First-principles data

When orthorhombic diruthenium trisilicide is calculated with DFT (PBEsol), the longest distance from Si to its first shell of neighbours is 2.806 Å.

We ran MACE-MPA-0 (machine-learned potential) on ScY2Al3N6 (space group P3m1) and found that its lowest optical phonon at the zone centre (negative if imaginary) is -33.92 cm⁻¹.